Calculated properties

Within r²SCAN, Ni4PtIn (F-43m) is found to have a Re(ε) at 633 nm of -8.9 and an imaginary part of the dielectric function at 633 nm of 21. Within r2SCAN+U, Rb3K3PuI8 (R-3m) is found to have a Pu spin moment magnitude (with SOC) of 5.55 μB and a net μ_spin (SOC) of 5.87 μB per formula unit.